[ωB97X-D3(BJ)] gaseous InF3(NCMe), name: (acetonitrile)trifluoroindium: In partial atomic charge (Hirshfeld) = 0.81 e, Hirshfeld charge per F atom = -0.37 e, Hirshfeld charge on the acetonitrile ligand = 0.29 e
[ωB97X-D3(BJ)] gaseous InMeCl⁺, singlet, cation of: chloro(methyl)indium: In partial atomic charge (Hirshfeld) = 0.97 e, Hirshfeld fragment charge of the CH3 ligand = 0.11 e, Cl partial atomic charge (Hirshfeld) = -0.08 e
[ωB97X-D3(BJ)] gaseous InF3(CO)⁺, doublet, rearranged, cation of: carbonyltrifluoroindium: In partial atomic charge (Hirshfeld) = 1.19 e, Hirshfeld q_min(F) = -0.23 e, highest Hirshfeld charge on any F atom = -0.04 e, Hirshfeld spin population ρ_spin(In) = 0.01, lowest Hirshfeld spin population on a single F atom = 0.00, max. Hirshfeld spin on any one F atom = 0.22
[ωB97X-D3(BJ)] gaseous InMe(PH3)⁻, doublet, anion of: methyl(phosphine)indium (remark: more diffuse functions might bind the anion more): In partial atomic charge (Hirshfeld) = -0.53 e, Hirshfeld fragment charge of the CH3 ligand = -0.43 e, Hirshfeld charge of the phosphine ligand = -0.04 e, Hirshfeld spin population ρ_spin(In) = 0.80, Hirshfeld spin population of the methyl group = 0.06, Hirshfeld spin population on the PH₃ ligand = 0.14